DFT results

With r2SCAN shifted to the HSE06 gap+SOC, we obtain for PbB2S4 (space group Cccm, no. 66) a refractive index along the a axis at 589 nm of 2.78, an index of refraction along b at a wavelength of 589 nm of 2.96 and a refractive index n_c at 589 nm of 2.95.
With r2SCAN shifted to the HSE06 gap, we obtain for ScRb3Si2O7 (space group P63/mmc, no. 194) a refractive index for 589 nm light polarised normal to the c axis of 1.71 and a refractive index n_c at 589 nm of 1.70.
With r2SCAN+rVV10 shifted to the HSE06 gap, we obtain for PuHgFrSe3 (space group Cmcm, no. 63) a refractive index along the a axis at 589 nm of 2.97, an index of refraction along b at a wavelength of 589 nm of 2.48 and a refractive index n_c at 589 nm of 2.94.
Calculations on BaCaZr8P12O48 (space group P-1, no. 2) with r2SCAN shifted to the HSE06 gap yield a refractive index at 589 nm at 38° to the c axis of 1.68, a refractive index at 589 nm for light polarized almost perpendicular to the bc plane of 1.68 and a RI at 589 nm (vibration direction 32° from b) of 1.69.
With r2SCAN+rVV10 shifted to the HSE06 gap, we obtain for C14H12O4S (space group Cc, no. 9) a refractive index at 589 nm for light polarized at 24° to a of 1.70, an index of refraction along b at a wavelength of 589 nm of 1.92 and a refractive index at 589 nm at 29° to the c axis of 2.09.
Calculations on C8H9N3O3 (space group P21, no. 4) with r2SCAN+rVV10 shifted to the HSE06 gap yield a refractive index at 589 nm for light polarized at 46° to a of 1.76, an index of refraction along b at a wavelength of 589 nm of 1.82 and a refractive index at 589 nm at 42° to the c axis of 1.88.
With r2SCAN+U shifted to the HSE06 gap, we obtain for VCa6O8 (space group I4/mmm, no. 139) a refractive index for 589 nm light polarised normal to the c axis of 1.90 and a refractive index n_c at 589 nm of 1.88.
With r2SCAN+rVV10 shifted to the HSE06 gap, we obtain for PaBaBr6 (space group C2/m, no. 12) an index of refraction along b at a wavelength of 589 nm of 1.77, a refractive index at 589 nm at 8° to the c axis of 1.80 and a refractive index at 589 nm for light polarized almost perpendicular to the bc plane of 1.81.
With r2SCAN shifted to the HSE06 gap, we obtain for MoHoO4Br (space group P-1, no. 2) a RI at 589 nm (vibration direction 12° from b) of 2.01, a refractive index at 589 nm for light polarized at 17° to a of 2.10 and a RI (λ = 589 nm, ⊥ ab plane) of 2.14.
With r2SCAN+rVV10 shifted to the HSE06 gap, we obtain for K2SiP2 (space group Ibam, no. 72) a refractive index along the a axis at 589 nm of 2.35, an index of refraction along b at a wavelength of 589 nm of 2.42 and a refractive index n_c at 589 nm of 2.76.
With r2SCAN+rVV10 shifted to the HSE06 gap, we obtain for LiHSO4 (space group P21/c, no. 14) a refractive index at 589 nm for light polarized at 14° to a of 1.51, a refractive index at 589 nm at 11° to the c axis of 1.54 and an index of refraction along b at a wavelength of 589 nm of 1.57.
With r2SCAN shifted to the HSE06 gap+SOC, we obtain for BiLaNa2S4 (space group P2/m, no. 10) a refractive index at 589 nm for light polarized almost perpendicular to the bc plane of 2.74, a refractive index at 589 nm at 5° to the c axis of 2.99 and an index of refraction along b at a wavelength of 589 nm of 3.06.
With r2SCAN+rVV10 shifted to the HSE06 gap, we obtain for Ag2CsBr2Cl (space group Cmcm, no. 63) a refractive index along the a axis at 589 nm of 1.91, an index of refraction along b at a wavelength of 589 nm of 1.90 and a refractive index n_c at 589 nm of 1.91.
With r2SCAN shifted to the HSE06 gap, we obtain for SrAl2Cm2O7 (space group I4/mmm, no. 139) a refractive index for 589 nm light polarised normal to the c axis of 2.02 and a refractive index n_c at 589 nm of 2.03.
Calculations on NaLi2BiBr6 (space group R3) with r2SCAN shifted to the HSE06 gap+SOC yield a refractive index for 589 nm light polarised normal to the c axis of 2.22 and a refractive index n_c at 589 nm of 2.18.
Calculations on Co2Na5O5 (space group C2/c, no. 15) with r2SCAN+U shifted to the HSE06 gap yield a refractive index n_c at 589 nm of 1.79, an index of refraction along b at a wavelength of 589 nm of 1.87 and a refractive index at 589 nm normal to the bc plane of 1.95.
Calculations on CdHg2GeF6 (space group C2/m, no. 12) with r2SCAN+rVV10 shifted to the HSE06 gap yield a refractive index at 589 nm at 19° to the c axis of 1.88, an index of refraction along b at a wavelength of 589 nm of 1.94 and a refractive index at 589 nm for light polarized at 18° to a of 2.16.
Calculations on MnEuOSe (space group Cmc21, no. 36) with r2SCAN shifted to the HSE06 gap yield a refractive index along the a axis at 589 nm of 2.90, an index of refraction along b at a wavelength of 589 nm of 3.07 and a refractive index n_c at 589 nm of 2.79.
Calculations on AcTeCl (space group P4/nmm, no. 129) with r2SCAN+rVV10 shifted to the HSE06 gap yield a refractive index for 589 nm light polarised normal to the c axis of 2.80 and a refractive index n_c at 589 nm of 2.57.
Calculations on UBe2RbCl8 (space group R-3, no. 148) with r2SCAN+U shifted to the HSE06 gap yield a refractive index for 589 nm light polarised normal to the c axis of 1.75 and a refractive index n_c at 589 nm of 1.77.
With r2SCAN shifted to the HSE06 gap, we obtain for In5S5Br (space group Pmn21) a refractive index along the a axis at 589 nm of 2.90, an index of refraction along b at a wavelength of 589 nm of 3.07 and a refractive index n_c at 589 nm of 2.95.
Calculations on CoCa3N3 (space group P63/m, no. 176) with r2SCAN shifted to the HSE06 gap yield a refractive index for 589 nm light polarised normal to the c axis of 3.52 and a refractive index n_c at 589 nm of 2.52.
With r2SCAN+rVV10 shifted to the HSE06 gap, we obtain for RbNbS3 (space group Cmc21) a refractive index along the a axis at 589 nm of 3.11, an index of refraction along b at a wavelength of 589 nm of 2.86 and a refractive index n_c at 589 nm of 3.54.
Calculations on KI2 (space group C2/m, no. 12) with r2SCAN+rVV10 shifted to the HSE06 gap yield a refractive index at 589 nm at 25° to the c axis of 1.75, an index of refraction along b at a wavelength of 589 nm of 1.76 and a refractive index at 589 nm for light polarized at 19° to a of 4.23.